Calculated properties

According to r2SCAN+rVV10, the reaction MoF6 → MoF5* + F* at a full inhibitor layer of bis(dimethylamino)dimethylsilane (bound by SiMe2(NMe2)2 + H* → SiC4H12N* + C2H7N; 2.1 per nm²), less one molecule per cell, on amorphous SiO2 with 4.1 OH per nm² (1.45 nm² cell) (remark: not checked against measurements; its electronic state is in doubt; one patch of a glass that a learned potential made; the reference layer relaxed to a lower form; the slab has a lower form) has a reaction barrier from the adsorbed state of 1.63 eV.
At the ωB97M-V//r2SCAN+rVV10 level, the reaction BH3(g) + H* → BH2* + H2(g) (exchange with a surface group; the two bonds swap partners) at a surface Si atom on hydrogen-passivated silicon (001) 2×1 surface at −1.5% strain parallel to the surface (2.29 nm² cell) (remark: not checked against measurements; a higher saddle may lie on the way; no saddle was found) shows an energy barrier measured from the adsorbed state of 0.81 eV.